Relaxed structures from a DFT study of Al on Zn's site near the interface of amorphous Al2O3 on amorphous InGaZn4O7

They can include metastable forms and reference structures, such as a clean host or a free molecule. Learned potentials proposed many of the starting structures, and made any amorphous part.

A periodic cell (Al53Ga11In11O155Zn43, net moment 1 μB), relaxed in r2SCAN:
273
Lattice="11 0 0 0 11 0 0 0 25.5228" pbc="T T T"
Al 3.603 1.368 0.046
Zn 3.591 4.435 0.068
Zn 0.478 1.295 0.165
O 5.617 3.984 0.2
O 8.562 7.732 0.166
Zn 5.017 8.609 0.306
Al 10.645 4.586 0.357
Zn 2.215 6.998 0.4
Ga 6.596 0.419 0.474
Zn 10.506 7.925 0.464
In 7.449 5.805 0.569
O 7.017 9.689 0.552
O 3.168 8.876 0.775
O 5.905 7.221 1.334
O 2.981 5.62 1.442
Al 8.501 2.046 1.477
O 4.042 1.847 1.692
O 10.2 1.508 1.791
O 7.009 1.196 2.1
O 7.945 3.601 2.095
O 10.842 4.465 2.142
O 0.872 7.612 2.098
In 7.706 8.366 2.115
In 5.745 3.17 2.303
Zn 4.46 6.51 2.404
O 8.278 6.353 2.466
Zn 1.344 5.69 2.589
Zn 2.398 8.924 2.641
Zn 10.74 10.84 2.796
O 9.543 9.271 2.927
O 1.677 10.709 2.923
Ga 3.062 0.96 3.039
Zn 0.303 2.762 3.161
O 4.885 4.851 3.315
In 8.939 4.75 3.612
Zn 10.617 7.748 3.63
O 3.798 7.911 3.627
O 6.963 9.547 3.637
O 2.158 2.454 3.729
O 4.409 10.986 3.81
Zn 6.334 0.585 3.883
O 5.657 2.473 4.332
O 1.94 5.491 4.453
Zn 5.288 8.919 4.458
Ga 8.653 9.974 4.584
O 10.289 0.136 4.746
O 10.2 3.315 4.714
In 3.376 3.872 4.69
Zn 5.777 5.722 4.82
O 9.95 6.299 4.901
O 0.969 8.403 4.925
Zn 2.633 7.304 5.104
O 7.598 4.99 5.282
O 7.707 0.397 5.361
Zn 0.972 10.336 5.359
O 6.374 7.367 5.559
Zn 4.319 0.517 5.69
In 0.355 4.822 5.747
O 8.959 8.615 5.782
Zn 9.456 1.573 5.891
Ga 8.157 6.841 5.884
O 4.685 4.625 6.079
O 2.472 0.261 6.175
In 6.496 3.224 6.174
O 5.095 9.758 6.202
O 1.881 3.602 6.635
In 10.758 7.961 6.68
O 3.306 7.74 6.85
Zn 6.674 10.802 6.924
O 5.422 1.459 7.015
Zn 1.574 1.679 7.026
O 8.226 2.435 7.151
Zn 5.403 8.15 7.249
O 0.603 6.168 7.421
O 0.793 9.565 7.438
Zn 2.881 9.616 7.404
O 10.748 1.501 7.561
O 8.79 6.886 7.709
Zn 4.712 5.106 7.962
O 6.28 4.03 8.205
Zn 2.389 6.793 8.225
O 6.784 9.598 8.429
Zn 9.733 2.88 8.517
Ga 2.008 3.858 8.506
O 5.624 6.746 8.533
Zn 4.272 1.209 8.561
Zn 0.069 10.887 8.645
Zn 7.03 2.344 8.787
Zn 7.322 5.622 8.843
O 2.601 2.143 8.889
Zn 10.272 5.721 8.937
O 3.885 10.324 8.923
O 3.154 5.137 9.13
In 8.39 8.502 9.154
O 8.817 4.477 9.332
O 0.431 4.018 9.408
O 9.545 10.156 9.692
O 2.358 7.762 9.833
O 5.716 1.405 9.928
O 8.602 2.053 10.069
Zn 5.72 10.233 10.064
O 10.436 7.169 10.225
O 1.188 10.997 10.255
O 7.546 7.078 10.418
Zn 5.543 7.285 10.387
In 2.865 9.631 10.68
Ga 8.58 0.384 10.818
In 2.168 1.726 10.974
Ga 1.08 7.286 11.034
Ga 8.449 3.693 11.092
Zn 3.481 5.129 11.209
O 4.779 8.848 11.236
O 6.626 3.92 11.333
O 7.194 10.371 11.342
Ga 5.435 2.489 11.376
Zn 0.432 4.416 11.365
Zn 10.811 10.014 11.403
O 3.734 3.21 11.54
Zn 8.992 6.958 11.729
O 3.499 0.334 11.811
O 9.627 4.958 11.828
O 4.95 6.153 11.94
O 1.712 5.798 12.034
O 1.203 8.827 12.035
O 9.784 0.43 12.198
O 0.737 2.68 12.159
O 9.409 8.652 12.645
Zn 6.486 5.319 12.752
O 8.463 2.662 12.875
Zn 4.741 7.857 12.968
Zn 7.757 9.594 13.012
O 5.649 1.638 13.118
Ga 10.191 2 13.124
Al 4.13 0.556 13.412
O 8.009 6.243 13.603
Zn 0.023 8.599 13.678
Zn 9.675 5.297 13.779
O 3.017 7.551 13.87
Zn 4.305 3.295 14.005
Al 2.006 6.095 14.003
Ga 7.116 2.443 14.099
Zn 1.577 2.706 14.136
O 6.344 8.333 14.094
O 2.72 4.454 14.218
O 0.224 6.686 14.223
O 3.203 1.688 14.287
O 6.183 4.091 14.316
O 4.229 10.001 14.323
O 0.207 1.268 14.418
O 10.527 3.745 14.383
O 7.219 10.646 14.596
O 1.239 9.638 14.831
Al 2.862 8.938 14.933
Al 7.575 7.325 14.957
Al 5.791 9.773 15.23
Al 0.368 0.012 15.548
O 7.792 1.907 15.756
O 9.037 7.845 15.842
Al 8.128 0.201 15.967
Al 5.888 4.79 16.036
O 4.348 5.72 15.997
O 1.83 6.039 15.988
Al 0.188 6.727 16.049
O 9.714 10.44 15.957
O 4.582 3.271 16.135
Al 10.747 3.787 16.101
Al 2.966 4.454 16.126
O 1.486 3.279 16.247
O 6.833 6.383 16.229
O 5.321 0.185 16.53
O 10.096 5.435 16.578
O 3.18 8.438 16.587
O 6.34 8.912 16.687
O 7.382 4.166 16.972
Al 9.725 8.983 16.967
O 0.905 0.543 17.058
Al 4.824 1.806 17.08
O 0.324 8.208 17.068
O 9.844 2.872 17.237
Al 3.489 6.517 17.385
Al 1.602 2.018 17.511
Al 7.948 2.548 17.517
Al 8.521 5.401 17.512
O 7.723 0.031 17.717
Al 6.406 7.476 17.786
Al 1.915 8.674 17.824
O 3.271 1.56 17.922
O 3.061 4.747 17.916
Al 6.061 10.261 17.947
O 6.146 2.348 18.199
O 5.003 6.586 18.426
O 7.763 6.62 18.568
O 2.405 7.216 18.625
O 9.468 9.451 18.67
O 2.199 10.053 18.844
O 1.08 2.954 18.915
O 8.767 1.921 19.094
Al 10.183 3.092 19.094
O 9.158 4.595 19.074
O 5.978 8.85 19.072
Al 8.926 0.16 19.236
Al 3.299 0.373 19.237
O 5.058 0.146 19.291
Al 2.488 4.197 19.459
Al 5.715 3.117 19.709
O 3.915 3.122 20.09
O 6.433 4.709 20.052
O 1.126 5.299 20.077
Al 8.175 5.636 20.137
Al 5.173 5.955 20.066
Al 9.988 8.524 20.066
O 0.715 8.424 20.161
O 10.661 0.27 20.269
Al 2.013 6.973 20.334
Al 1.169 10.159 20.425
O 9.322 7.011 20.462
O 3.558 5.6 20.64
Al 5.023 8.674 20.556
O 7.742 10.842 20.569
O 2.433 0.447 20.793
Al 6.078 0.368 20.79
O 10.52 3.04 20.942
O 3.297 8.363 20.983
O 5.87 2.074 21.136
O 5.837 7.187 21.174
Al 0.572 4.36 21.433
O 9.504 9.207 21.649
O 5.301 10.028 21.642
Al 10.733 1.443 21.677
Al 4.21 2.647 21.836
O 8.377 5.542 22.014
O 2.192 3.759 22.062
O 1.818 6.653 22.145
Al 9.02 7.297 22.187
Al 8.382 10.499 22.24
O 0.934 10.089 22.366
Al 3.272 5.352 22.511
Al 2.333 0.336 22.59
O 9.234 1.139 22.555
O 3.938 1.17 22.785
O 4.698 4.087 22.811
Al 2.952 8.085 22.754
O 1.052 1.635 22.956
O 10.789 4.805 22.978
Al 5.952 7.248 23.049
O 7.624 7.947 22.996
O 6.842 0.333 23.078
O 4.192 6.846 23.16
Al 8.957 4.578 23.332
O 10.425 7.5 23.274
O 7.548 3.368 23.4
Al 10.601 9.318 23.372
Al 5.058 10.585 23.366
O 3.242 9.86 23.484
Al 7.912 1.663 23.592
Al 0.81 6.367 23.674
Al 1.644 3.286 23.806
O 8.956 9.957 23.906
Al 6.036 4.22 23.964
O 2.267 5.107 24.099
O 6.517 5.887 24.126
O 5.733 8.886 24.057
O 1.914 7.883 24.235
Al 7.706 8.873 24.552
O 3.049 2.787 24.787
Al 2.097 9.595 25.01
O 5.021 0.418 25.072
O 0.384 3.153 25.14
O 9.04 4.729 25.116
O 0.274 9.572 25.093
O 8.03 1.519 25.353
O 0.316 6.153 25.439
O 2.15 0.36 25.476

A periodic cell (Al53Ga11In11O155Zn43, charge +1), relaxed in r2SCAN:
273
Lattice="11 0 0 0 11 0 0 0 25.5228" pbc="T T T"
Zn 3.616 4.47 0.08
O 8.48 7.887 0.197
O 5.612 3.933 0.258
Zn 4.943 8.537 0.27
Al 10.625 4.611 0.38
Zn 2.185 6.995 0.377
Zn 10.449 7.94 0.404
In 7.472 5.928 0.51
O 6.782 9.766 0.665
O 3.126 8.933 0.76
Ga 5.858 0.298 0.976
O 5.891 7.22 1.335
Al 8.642 1.964 1.447
O 2.999 5.662 1.448
O 4.224 1.392 1.613
O 7.036 1.262 1.971
O 10.286 1.499 2.006
O 8.107 3.541 2.106
O 0.888 7.612 2.118
In 7.684 8.419 2.133
O 10.871 4.502 2.171
In 5.964 3.264 2.3
Zn 4.475 6.509 2.419
O 8.271 6.373 2.454
Zn 1.369 5.709 2.591
Zn 2.409 8.866 2.628
Zn 10.806 10.82 2.816
O 9.569 9.275 2.94
Ga 3.137 0.866 3.078
Zn 0.368 2.744 3.135
O 1.744 10.639 3.084
O 4.925 4.838 3.302
O 2.305 2.464 3.595
In 9.027 4.761 3.578
Zn 10.635 7.753 3.637
O 3.847 7.919 3.643
O 7.004 9.614 3.663
Zn 6.45 0.642 3.946
O 4.528 10.994 3.884
O 5.83 2.503 4.278
O 2.002 5.481 4.447
Zn 5.344 8.918 4.479
Ga 8.728 9.979 4.605
O 10.305 3.32 4.73
In 3.419 3.871 4.664
O 10.354 0.102 4.797
Zn 5.828 5.701 4.81
O 10.001 6.276 4.89
O 0.996 8.355 4.953
Zn 2.679 7.305 5.112
O 7.658 4.981 5.254
Zn 1.059 10.295 5.315
O 7.792 0.395 5.409
O 6.415 7.344 5.545
In 0.416 4.821 5.736
Zn 4.367 0.444 5.772
O 8.999 8.581 5.759
Zn 9.538 1.564 5.913
Ga 8.197 6.819 5.878
O 4.731 4.584 6.055
O 2.511 0.232 6.195
In 6.576 3.218 6.17
O 5.193 9.726 6.232
O 1.921 3.575 6.613
In 10.779 7.943 6.698
O 3.34 7.735 6.858
O 5.484 1.451 7.013
Zn 6.754 10.779 6.959
Zn 1.616 1.644 7.055
O 8.292 2.442 7.155
Zn 5.446 8.133 7.273
O 0.635 6.137 7.408
O 0.81 9.535 7.467
Zn 2.855 9.577 7.471
O 10.793 1.494 7.583
O 8.845 6.883 7.7
Zn 4.744 5.074 7.949
O 6.319 4.019 8.184
Zn 2.425 6.77 8.223
Zn 9.774 2.864 8.547
Ga 2.037 3.838 8.494
O 5.645 6.716 8.531
O 6.841 9.568 8.453
Zn 4.318 1.2 8.569
Zn 0.086 10.873 8.657
Zn 7.068 2.343 8.793
O 2.634 2.125 8.871
Zn 7.341 5.605 8.869
Zn 10.287 5.705 8.938
O 3.914 10.314 8.925
O 3.18 5.121 9.102
In 8.446 8.477 9.204
O 8.837 4.463 9.336
O 0.456 4.008 9.387
O 9.567 10.158 9.701
O 2.344 7.771 9.807
O 5.752 1.396 9.925
O 8.623 2.042 10.075
Zn 5.743 10.209 10.072
O 10.424 7.178 10.198
O 1.216 10.993 10.255
O 7.557 7.046 10.42
Zn 5.556 7.261 10.391
In 2.884 9.618 10.693
Ga 8.587 0.374 10.83
In 2.189 1.717 10.978
Ga 1.072 7.29 11.015
Ga 8.454 3.68 11.106
Zn 3.481 5.115 11.224
O 4.79 8.824 11.233
O 6.629 3.916 11.318
O 7.209 10.349 11.347
Ga 5.444 2.477 11.377
Zn 0.44 4.4 11.363
Zn 10.837 10.035 11.421
O 3.738 3.196 11.491
O 3.528 0.323 11.802
O 9.638 4.95 11.823
Zn 8.99 6.937 11.753
O 4.952 6.138 11.937
O 1.708 5.796 12.002
O 1.21 8.82 12.025
O 0.743 2.668 12.148
O 9.79 0.43 12.206
O 9.409 8.643 12.629
Zn 6.478 5.299 12.759
O 8.458 2.653 12.87
Zn 4.741 7.838 12.978
Zn 7.759 9.577 13.027
O 5.655 1.631 13.113
Ga 10.193 2.002 13.136
Al 4.144 0.538 13.411
O 8.006 6.226 13.599
Zn 0.016 8.586 13.67
Zn 9.67 5.276 13.782
O 3.008 7.536 13.861
Zn 4.311 3.277 14.044
Al 1.992 6.084 14.004
Ga 7.115 2.435 14.105
Zn 1.581 2.686 14.14
O 6.345 8.314 14.097
O 2.72 4.443 14.198
O 0.202 6.669 14.194
O 3.208 1.673 14.273
O 6.179 4.081 14.324
O 4.225 9.98 14.32
O 0.219 1.241 14.406
O 10.51 3.713 14.376
O 7.21 10.632 14.598
O 1.23 9.612 14.826
Al 2.855 8.916 14.935
Al 7.574 7.303 14.962
Al 5.785 9.756 15.235
Al 0.356 10.987 15.543
O 7.78 1.896 15.758
O 9.05 7.821 15.829
Al 8.118 0.19 15.97
O 4.336 5.717 15.998
O 1.791 6.019 15.955
Al 0.147 6.72 16.027
O 9.7 10.421 15.96
O 4.57 3.263 16.144
Al 10.729 3.772 16.098
Al 2.942 4.463 16.116
Al 5.876 4.78 16.05
O 1.474 3.267 16.229
O 6.835 6.367 16.238
O 5.308 0.172 16.526
O 10.07 5.415 16.564
O 3.168 8.412 16.591
O 6.336 8.895 16.692
O 0.897 0.521 17.048
O 7.359 4.147 16.989
Al 9.712 8.964 16.975
Al 4.807 1.791 17.09
O 0.31 8.188 17.067
O 9.829 2.855 17.234
Al 3.497 6.515 17.401
Al 1.582 2.001 17.49
Al 7.926 2.529 17.529
Al 8.504 5.383 17.52
O 7.705 0.025 17.717
Al 6.406 7.465 17.803
Al 1.895 8.648 17.824
O 3.247 1.55 17.92
O 3.036 4.754 17.902
Al 6.043 10.245 17.945
O 6.118 2.335 18.22
O 5.003 6.57 18.44
O 7.761 6.606 18.58
O 2.397 7.201 18.637
O 9.43 9.413 18.678
O 2.163 10.031 18.843
O 1.062 2.946 18.888
O 8.751 1.91 19.096
Al 10.168 3.077 19.091
O 9.147 4.58 19.08
O 5.966 8.841 19.081
Al 8.908 0.144 19.236
Al 3.252 0.357 19.232
O 5.011 0.124 19.272
Al 2.446 4.172 19.418
Al 5.671 3.126 19.72
O 3.867 3.148 20.085
O 6.413 4.706 20.07
O 1.137 5.269 20.1
Al 5.165 5.964 20.093
Al 9.946 8.488 20.086
O 10.627 0.249 20.234
Al 8.158 5.601 20.155
O 0.678 8.399 20.178
Al 2.014 6.957 20.35
Al 1.125 10.14 20.413
O 9.282 6.978 20.51
O 7.692 10.849 20.549
Al 5.016 8.688 20.574
Al 6.036 0.395 20.744
O 3.56 5.625 20.686
O 2.374 0.447 20.786
O 10.535 3.02 20.931
O 3.288 8.373 20.992
O 5.794 2.076 21.141
O 5.83 7.2 21.201
Al 0.584 4.325 21.454
O 5.299 10.064 21.643
Al 10.716 1.415 21.654
O 9.437 9.197 21.654
Al 4.125 2.678 21.848
O 2.207 3.734 22.119
O 8.336 5.487 22.053
O 1.8 6.655 22.16
Al 8.96 7.257 22.23
Al 8.326 10.522 22.217
O 0.86 10.112 22.358
O 9.215 1.114 22.493
Al 3.269 5.363 22.544
Al 2.274 0.338 22.589
O 3.85 1.202 22.793
Al 2.927 8.098 22.758
O 4.686 4.078 22.859
O 0.983 1.641 22.997
O 10.788 4.789 22.986
Al 5.93 7.23 23.071
O 7.596 7.914 23.08
O 6.852 0.345 23.168
O 4.167 6.866 23.196
O 10.382 7.492 23.286
Al 10.519 9.316 23.337
Al 5.044 10.616 23.349
Al 8.954 4.523 23.36
O 7.566 3.281 23.535
O 3.187 9.866 23.458
Al 8.05 1.572 23.743
Al 0.778 6.375 23.672
Al 1.616 3.312 23.869
O 8.895 9.981 23.896
Al 6.042 4.152 24.003
O 2.256 5.134 24.132
O 5.696 8.899 24.057
O 6.45 5.847 24.157
O 1.873 7.899 24.238
Al 7.58 9.003 24.564
O 3.005 2.823 24.896
O 4.881 0.404 24.977
Al 2.013 9.615 24.982
O 9.037 4.833 25.121
O 0.187 9.566 25.066
O 0.36 3.197 25.172
Zn 0.058 1.24 25.347
O 8.877 1.553 25.295
O 1.947 0.382 25.41
Al 3.438 1.296 25.489
O 0.293 6.186 25.457

A periodic cell (Al53Ga11In11O155Zn43, charge +1), relaxed in r2SCAN:
273
Lattice="11 0 0 0 11 0 0 0 25.5228" pbc="T T T"
O 2.161 0.352 0.006
Zn 0.478 1.278 0.124
Al 3.609 1.367 0.065
Zn 3.603 4.43 0.073
O 5.629 3.978 0.221
O 8.573 7.738 0.176
Zn 5.023 8.615 0.307
Al 10.651 4.586 0.367
Zn 2.248 6.973 0.369
Ga 6.612 0.422 0.472
Zn 10.521 7.929 0.458
In 7.462 5.825 0.564
O 7.027 9.693 0.561
O 3.173 8.86 0.785
O 5.913 7.227 1.343
Al 8.515 2.038 1.496
O 2.99 5.617 1.452
O 4.046 1.852 1.713
O 10.217 1.511 1.817
O 7.01 1.196 2.108
O 7.963 3.586 2.131
O 0.867 7.616 2.119
In 7.713 8.37 2.114
O 10.851 4.467 2.156
In 5.762 3.166 2.301
Zn 4.468 6.513 2.401
O 8.28 6.354 2.477
Zn 1.347 5.708 2.58
Zn 2.397 8.915 2.637
Zn 10.747 10.834 2.795
O 9.545 9.278 2.926
Ga 3.066 0.954 3.046
O 1.68 10.7 2.963
Zn 0.309 2.763 3.159
O 4.894 4.849 3.311
In 8.952 4.753 3.62
Zn 10.61 7.754 3.645
O 3.8 7.905 3.634
O 6.961 9.544 3.635
O 2.164 2.451 3.741
O 4.405 10.985 3.83
Zn 6.32 0.582 3.889
O 5.644 2.48 4.332
O 1.958 5.483 4.444
Zn 5.301 8.896 4.462
Ga 8.646 9.976 4.576
O 10.284 0.137 4.749
O 10.223 3.321 4.725
In 3.394 3.867 4.667
Zn 5.783 5.706 4.822
O 9.968 6.276 4.906
O 0.96 8.384 4.947
Zn 2.635 7.308 5.107
O 7.606 4.984 5.292
O 7.701 0.395 5.359
Zn 0.962 10.319 5.356
O 6.368 7.348 5.566
Zn 4.301 0.465 5.719
In 0.379 4.822 5.733
O 8.964 8.589 5.733
Zn 9.454 1.556 5.906
Ga 8.149 6.833 5.892
O 4.674 4.613 6.074
O 2.452 0.235 6.194
In 6.487 3.206 6.178
O 5.122 9.737 6.199
O 1.867 3.591 6.633
In 10.735 7.94 6.695
O 3.293 7.741 6.857
Zn 6.679 10.793 6.93
O 5.408 1.443 7.011
Zn 1.57 1.665 7.039
O 8.219 2.425 7.151
Zn 5.395 8.151 7.268
O 0.597 6.143 7.411
O 0.754 9.551 7.448
Zn 2.822 9.592 7.45
O 10.74 1.497 7.565
O 8.817 6.914 7.705
Zn 4.704 5.094 7.962
O 6.27 4.019 8.197
Zn 2.383 6.776 8.225
O 6.786 9.584 8.431
Zn 9.727 2.867 8.532
Ga 1.999 3.845 8.508
O 5.619 6.732 8.534
Zn 4.269 1.196 8.57
Zn 0.058 10.886 8.658
Zn 7.026 2.343 8.799
O 2.59 2.129 8.875
Zn 7.303 5.606 8.872
Zn 10.26 5.713 8.949
O 3.874 10.31 8.922
O 3.142 5.13 9.116
In 8.387 8.502 9.197
O 8.806 4.469 9.325
O 0.417 4.011 9.398
O 9.539 10.16 9.695
O 2.326 7.772 9.813
O 5.715 1.393 9.929
O 8.594 2.048 10.072
Zn 5.713 10.222 10.071
O 10.417 7.174 10.216
O 1.184 10.993 10.257
O 7.537 7.056 10.42
Zn 5.532 7.271 10.393
In 2.86 9.621 10.695
Ga 8.572 0.381 10.828
In 2.166 1.716 10.979
Ga 1.064 7.287 11.029
Ga 8.44 3.685 11.104
Zn 3.47 5.119 11.229
O 4.772 8.835 11.235
O 6.615 3.919 11.322
O 7.2 10.338 11.332
Ga 5.425 2.485 11.378
Zn 0.426 4.408 11.368
Zn 10.807 10.019 11.422
O 3.72 3.199 11.493
Zn 8.98 6.949 11.747
O 3.505 0.326 11.807
O 9.622 4.954 11.822
O 4.944 6.145 11.943
O 1.702 5.796 12.017
O 1.199 8.823 12.033
O 9.776 0.434 12.204
O 0.732 2.675 12.152
O 9.409 8.653 12.636
Zn 6.476 5.308 12.762
O 8.456 2.659 12.871
Zn 4.743 7.85 12.98
Zn 7.755 9.589 13.023
O 5.648 1.636 13.113
Ga 10.188 2.004 13.135
Al 4.133 0.547 13.411
O 8.008 6.239 13.599
Zn 0.017 8.593 13.683
Zn 9.672 5.287 13.783
O 3.012 7.546 13.866
Al 2 6.091 14.012
Ga 7.115 2.436 14.105
Zn 1.578 2.7 14.14
Zn 4.313 3.283 14.05
O 6.349 8.33 14.096
O 2.722 4.449 14.209
O 0.214 6.677 14.211
O 3.204 1.682 14.279
O 6.184 4.086 14.324
O 4.23 9.993 14.324
O 0.217 1.254 14.409
O 10.516 3.727 14.382
O 7.216 10.648 14.597
O 1.237 9.627 14.831
Al 2.861 8.93 14.937
Al 7.58 7.319 14.962
Al 5.792 9.77 15.237
Al 0.368 0.005 15.549
O 7.794 1.906 15.758
O 9.053 7.835 15.835
Al 8.129 0.198 15.971
Al 5.889 4.789 16.049
O 4.345 5.718 16.001
O 1.814 6.031 15.973
Al 0.171 6.727 16.043
O 9.712 10.434 15.957
O 4.583 3.268 16.146
Al 10.743 3.779 16.103
Al 2.955 4.462 16.129
O 1.484 3.275 16.244
O 6.834 6.381 16.232
O 5.322 0.181 16.534
O 10.091 5.425 16.573
O 3.182 8.429 16.59
O 6.357 8.911 16.691
O 7.38 4.161 16.984
Al 9.727 8.979 16.972
O 0.908 0.538 17.057
Al 4.826 1.801 17.093
O 0.325 8.201 17.073
O 9.844 2.866 17.244
Al 3.503 6.518 17.398
Al 1.601 2.013 17.511
Al 7.948 2.54 17.526
Al 8.526 5.39 17.523
O 7.725 0.038 17.723
Al 6.416 7.474 17.794
Al 1.915 8.668 17.828
O 3.27 1.559 17.928
O 3.056 4.752 17.918
Al 6.065 10.258 17.95
O 6.147 2.345 18.211
O 5.015 6.578 18.434
O 7.773 6.617 18.572
O 2.415 7.215 18.635
O 9.468 9.449 18.675
O 2.197 10.049 18.848
O 1.082 2.952 18.916
O 8.771 1.921 19.107
Al 10.187 3.088 19.102
O 9.167 4.593 19.085
O 5.981 8.848 19.077
Al 8.93 0.159 19.244
Al 3.297 0.369 19.239
O 5.056 0.141 19.291
Al 2.486 4.191 19.456
Al 5.718 3.121 19.72
O 3.916 3.13 20.099
O 6.44 4.711 20.066
O 1.137 5.293 20.09
Al 8.182 5.633 20.146
Al 5.181 5.957 20.079
Al 9.99 8.521 20.072
O 0.717 8.419 20.17
O 10.664 0.265 20.279
Al 2.019 6.971 20.343
Al 1.173 10.154 20.429
O 9.323 7.01 20.474
Al 5.028 8.68 20.566
O 7.744 10.844 20.579
O 3.567 5.607 20.657
O 2.435 0.448 20.798
Al 6.078 0.371 20.782
O 10.532 3.036 20.954
O 3.301 8.37 20.995
O 5.868 2.073 21.145
O 5.84 7.193 21.188
Al 0.581 4.355 21.444
Al 10.74 1.437 21.686
O 9.507 9.206 21.66
O 5.308 10.037 21.651
Al 4.209 2.65 21.845
O 8.384 5.539 22.028
O 2.199 3.755 22.084
O 1.821 6.652 22.157
Al 9.023 7.296 22.197
Al 8.385 10.502 22.248
O 0.943 10.085 22.373
Al 3.279 5.356 22.523
Al 2.341 0.333 22.592
O 9.242 1.138 22.567
O 3.94 1.173 22.799
O 4.702 4.086 22.831
Al 2.952 8.091 22.76
O 1.054 1.625 22.983
O 10.8 4.801 22.995
O 7.628 7.941 23.012
O 6.851 0.334 23.11
Al 5.953 7.252 23.058
O 4.192 6.854 23.179
Al 8.966 4.575 23.343
O 10.425 7.501 23.291
O 7.557 3.367 23.42
Al 10.605 9.32 23.372
Al 5.065 10.596 23.374
O 3.246 9.867 23.502
Al 7.925 1.662 23.606
Al 0.808 6.367 23.679
Al 1.648 3.286 23.82
O 8.964 9.958 23.915
Al 6.045 4.217 23.976
O 2.276 5.113 24.119
O 6.513 5.888 24.144
O 5.739 8.893 24.066
O 1.908 7.891 24.242
Al 7.712 8.879 24.557
O 3.046 2.783 24.81
Al 2.104 9.597 25.022
O 5.027 0.422 25.091
O 9.046 4.732 25.132
O 0.279 9.591 25.103
O 0.383 3.148 25.156
O 8.054 1.519 25.371
O 0.327 6.153 25.454
